{"formula": "AlCu4", "sg": "P2_13", "case": "holes", "xc": "HSE06 + SOC", "peak relaxation-time-normalized power factor at 300 K [×10¹⁰ W/(m K² s)]": 0.22, "peak relaxation-time-normalized power factor at 600 K [×10¹⁰ W/(m K² s)]": 0.35, "peak relaxation-time-normalized power factor at 900 K [×10¹⁰ W/(m K² s)]": 0.59}
{"formula": "AsO3Y", "sg": "R3m", "xc": "r2SCAN", "Frohlich constant for electrons": 2.29, "electron polaron binding energy [meV]": 161, "polaronic electron mass [m0]": 1.4, "Frohlich coupling strength for holes": 5.25, "polaronic binding energy of a hole [meV]": 382, "effective LO phonon energy ħω_LO [meV]": 68}